Calculations on a Zn atom (bonded to 4 O; 3.15 Å from the defect) at an O vacancy (charge 0; the missing O was bonded to 1 In, 1 Ga and 1 Zn; nearest metals Ga at 1.6 Å, In at 1.8 Å, Zn at 1.9 Å, Zn at 3.1 Å and Zn at 3.1 Å) in low-density amorphous InGaZnO4 (5.53 g/cm³) with DFT (r2SCAN) (remark: such values missed their lab check; a learned potential made the glass; includes a lasting rearrangement of the glass) yield a ⁶⁷Zn quadrupole coupling constant (C_Q) of 23.4 MHz and a quadrupolar asymmetry of 0.70.